First-principles data

Crystal, System, Method, Remark, Result
amorphous oxide with a metal composition of In:Ga:Zn = 5:1:6, "Zn atom (bonded to 4 O at 1.94 to 2.05 Å) (the lower in coupling of 2 such), defect-free, quenched sample 6", LAK on r2SCAN geometries, such values missed their lab check; a learned potential made the glass, quadrupole coupling C_Q of ⁶⁷Zn 20.0 MHz
amorphous Ga-Zn oxide (Ga:Zn = 2:1), "Zn atom (bonded to 4 O at 1.91 to 2.06 Å), defect-free, quenched sample 8", r2SCAN with semicore states, such values missed their lab check; a learned potential made the glass, quadrupole coupling C_Q of ⁶⁷Zn 37.2 MHz
amorphous gallium zinc oxide with an atomic Ga:Zn ratio of 1:5, "Zn atom (bonded to 4 O; to 5 O without the defect; 2.44 Å from the defect) at an O vacancy (charge +2; the missing O was bonded to 4 Zn; nearest metals Zn at 1.9 Å, Zn at 2.0 Å, Zn at 2.3 Å, Zn at 2.4 Å and Ga at 2.9 Å)", LAK on r2SCAN geometries, such values missed their lab check; a learned potential made the glass, quadrupole coupling C_Q of ⁶⁷Zn 17.9 MHz
amorphous oxide with a metal composition of In:Ga:Zn = 1:3:2, "Zn atom (bonded to 3 O; to 4 O without the defect; 1.78 Å from the defect) at an O vacancy (charge 0; the missing O was bonded to 1 In, 1 Ga and 2 Zn; nearest metals In at 1.5 Å, Zn at 1.8 Å, Ga at 2.0 Å, Zn at 2.5 Å and Ga at 3.6 Å)", LAK on r2SCAN geometries, such values missed their lab check; a learned potential made the glass, quadrupole coupling C_Q of ⁶⁷Zn -13.3 MHz
amorphous indium zinc oxide with an atomic In:Zn ratio of 1:2, "Zn atom (bonded to 4 O; 3.19 Å from the defect) at interstitial H (charge -1; as H on metal; nearest metals Zn at 1.8 Å, In at 1.9 Å, In at 2.3 Å, Zn at 2.8 Å and Zn at 3.2 Å)", DFT (r2SCAN), such values missed their lab check; a learned potential made the glass; usually not the lowest form at this charge; includes a lasting rearrangement of the glass, quadrupole coupling C_Q of ⁶⁷Zn 18.5 MHz; field-gradient asymmetry η 0.32
amorphous indium zinc oxide with an atomic In:Zn ratio of 1:5, "Zn atom (bonded to 4 O at 1.92 to 1.98 Å), defect-free, quenched sample 4", LAK on r2SCAN geometries, "such values missed their lab check; a learned potential made the glass; the sign means little, as η is near 1", quadrupole coupling C_Q of ⁶⁷Zn 20.9 MHz
amorphous oxide with a metal composition of In:Ga:Zn = 5:1:3, "Zn atom (bonded to 4 O; 3.48 Å from the defect) at interstitial H (charge -1; as a hydroxyl; nearest metals Zn at 2.6 Å, Zn at 2.6 Å, In at 2.6 Å, In at 2.6 Å and Ga at 2.7 Å)", DFT (r2SCAN), "such values missed their lab check; a learned potential made the glass; metals trap two of the electrons, and in HSE06 such forms are almost never as stable as charge +1; includes a lasting rearrangement of the glass", quadrupole coupling C_Q of ⁶⁷Zn -8.8 MHz; field-gradient asymmetry η 0.51
amorphous indium zinc oxide with an atomic In:Zn ratio of 2:1, "Zn atom (bonded to 4 O; 3.98 Å from the defect) at an O vacancy holding two H (charge +2; as one H on metal and a hydroxyl; the missing O was bonded to 4 In; nearest metals In at 1.9 Å, In at 2.0 Å, In at 2.4 Å, In at 2.6 Å and In at 3.3 Å)", HSE06 on r2SCAN geometries, such values missed their lab check; a learned potential made the glass; includes a lasting rearrangement of the glass, quadrupole coupling C_Q of ⁶⁷Zn 44.4 MHz
amorphous oxide with a metal composition of In:Ga:Zn = 1:1:4, "Zn atom (bonded to 4 O; 3.27 Å from the defect) at interstitial H (charge -1; as a hydroxyl; nearest metals Zn at 2.5 Å, Zn at 2.5 Å, In at 2.7 Å, Zn at 2.7 Å and Zn at 2.8 Å)", LAK on r2SCAN geometries, "such values missed their lab check; a learned potential made the glass; metals trap two of the electrons, and in HSE06 such forms are almost never as stable as charge +1; includes a lasting rearrangement of the glass", quadrupole coupling C_Q of ⁶⁷Zn 11.4 MHz
amorphous gallium zinc oxide with an atomic Ga:Zn ratio of 1:2, "Zn atom (bonded to 3 O; 3.67 Å from the defect) at an O vacancy holding one H (charge +1; as H on metal; the missing O was bonded to 3 Ga; nearest metals Ga at 1.8 Å, Ga at 1.9 Å, Ga at 2.5 Å, Zn at 3.4 Å and Zn at 3.6 Å)", HSE06 on r2SCAN geometries, such values missed their lab check; a learned potential made the glass; includes a lasting rearrangement of the glass, quadrupole coupling C_Q of ⁶⁷Zn 49.5 MHz
amorphous indium zinc oxide with an atomic In:Zn ratio of 1:3, "Zn atom (bonded to 4 O; 3.92 Å from the defect) at an O vacancy with one H 2.1 Å away (charge -1; as H on metal; the missing O was bonded to 2 In and 2 Zn; the metals nearest to the vacant site are Zn at 1.7 Å, In at 2.0 Å, Zn at 2.3 Å, In at 2.6 Å and Zn at 2.6 Å)", LAK on r2SCAN geometries, "such values missed their lab check; a learned potential made the glass; it may ionize in a larger cell; metals trap two of the electrons, and in HSE06 such forms are almost never as stable as charge +1", quadrupole coupling C_Q of ⁶⁷Zn -28.6 MHz
amorphous oxide with a metal composition of In:Ga:Zn = 4:2:3, "Zn atom (with a share of the trapped electrons; neighbours O at 1.93, 2.00 and 2.08 Å; nearest metal In at 2.52 Å; 1.8 Å from the defect) at an O vacancy with one H 2.7 Å away (charge -1; as H on metal; the missing O was bonded to 1 In, 1 Ga and 1 Zn; the metals nearest to the vacant site are Zn at 1.8 Å, In at 1.8 Å, In at 2.8 Å, In at 2.9 Å and Ga at 3.1 Å)", HSE06 on r2SCAN geometries, "such values missed their lab check; a learned potential made the glass; metals trap two of the electrons, and in HSE06 such forms are almost never as stable as charge +1", quadrupole coupling C_Q of ⁶⁷Zn 16.6 MHz; field-gradient asymmetry η 0.52
amorphous gallium zinc oxide with an atomic Ga:Zn ratio of 1:1, "Zn atom (bonded to 4 O; 3.84 Å from the defect) at an O vacancy (charge 0; the missing O was bonded to 3 Ga; nearest metals Ga at 1.5 Å, Ga at 1.9 Å, Ga at 2.1 Å, Zn at 3.2 Å and Zn at 3.6 Å)", HSE06 on r2SCAN geometries, "such values missed their lab check; a learned potential made the glass; includes a lasting rearrangement of the glass; the sign means little, as η is near 1", quadrupole coupling C_Q of ⁶⁷Zn -30.2 MHz
amorphous oxide with a metal composition of In:Ga:Zn = 2:1:3, "Zn atom (bonded to 4 O at 1.89 to 2.15 Å), defect-free, quenched sample 7", LAK on r2SCAN geometries, such values missed their lab check; a learned potential made the glass, quadrupole coupling C_Q of ⁶⁷Zn -25.7 MHz
amorphous oxide with a metal composition of In:Ga:Zn = 1:3:6, "Zn atom (bonded to 4 O; 2.96 Å from the defect) at an O vacancy (charge +2; the missing O was bonded to 4 Zn; nearest metals Zn at 2.4 Å, Zn at 2.8 Å, Zn at 3.0 Å, Zn at 3.1 Å and Ga at 3.6 Å)", DFT (r2SCAN), such values missed their lab check; a learned potential made the glass; includes a lasting rearrangement of the glass, quadrupole coupling C_Q of ⁶⁷Zn -22.9 MHz; field-gradient asymmetry η 0.76
amorphous In-Ga-Zn oxide (In:Ga:Zn = 1:1:2), "Zn atom (bonded to 4 O; 3.52 Å from the defect) at an O vacancy holding one H (charge +1; as H on metal; the missing O was bonded to 1 Ga and 3 Zn; nearest metals Zn at 1.8 Å, Zn at 1.8 Å, Zn at 2.2 Å, Ga at 2.7 Å and Zn at 3.3 Å)", HSE06 on r2SCAN geometries, "such values missed their lab check; a learned potential made the glass; the sign means little, as η is near 1", quadrupole coupling C_Q of ⁶⁷Zn -10.9 MHz